Calculated properties

DFT (r2SCAN) predicts that ordered Fe$_3$Al$_{2.5}$Ga$_{1.5}$ in Pm, #6 (remark: doubtful) has a d$_{avg}$ (Fe site to first-shell neighbours) of 2.627 angstrom.